DFT results

Within DFT (r2SCAN), interstitial F in TiSi (space group Pnma) (most stable site, F next to 4 Ti and 4 Si, F taken from F2 gas) (remark: not checked against measurements) is found to have a solution energy E_sol excluding zero-point energy of -0.57 eV and a heat of solution with zero-point correction of -0.53 eV.

Sb_i in amorphous SiO2 (charge +3, Fermi level at mid-gap, mean over cells' lowest sites) was studied in DFT (r2SCAN) (remark: not checked against measurements; a learned potential made the glass), where its formation energy with μ_Sb = E(bulk Sb) equals 7.49 eV and its solution energy relative to a free Sb atom equals 4.95 eV.

Within rev-vdW-DF2 on r2SCAN+rVV10 geometries, one CO2 molecule in H-free a-SiO_xC_y with 9 at.% C (cell composition Si42C10O64) (at one cell's lowest site, centred 2.97 Å from the nearest atom of the undisturbed glass, closest contact O to O 2.96 Å) (remark: not checked against measurements; the glass is a bond-switching model; for the intact gas, which may also react with the glass) is found to have an E_sol (vs. free gas, < 0 if bound) of -0.35 eV.

Within rev-vdW-DF2 on r2SCAN+rVV10 geometries, one Xe atom in Si40C44H60 model of a-SiC:H at 42 at% H (at one cell's lowest site, centred 2.2 Å from the nearest atom of the undisturbed glass, closest contact Xe to H 2.53 Å) (remark: not checked against measurements; the glass is a bond-switching model) is found to have an E_sol (vs. free gas, < 0 if bound) of 0.68 eV.